Calculated properties

Calculations on InZn$_{2}$Sc in Ama2 with r2SCAN yield an ε$_{2}$^inter(3 eV) of 15 and an ε$_{2}$^inter(5 eV) of 9.3.
Calculations on YCo2NiB in P4/mmm with r2SCAN yield an average Bader volume of Y of 13.4 Å^3, an average Bader volume of Co of 13.6 Å^3, an average Bader volume of Ni of 13.7 Å^3 and an average Bader volume of B of 8.7 Å^3.
Calculations on Zn$_{2}$PdMgBa in Imm2 with r2SCAN yield an average Bader volume of Ba of 26.8 Å^3, an average Bader volume of Mg of 8.5 Å^3, an average Bader volume of Pd of 30.1 Å^3 and an average Bader volume of Zn of 24.2 Å^3.
With r2SCAN, we obtain for PdCuRbS$_{5}$ in P2$_{1}$/m a theoretical E$_{g}$ (direct) of 1.33 eV.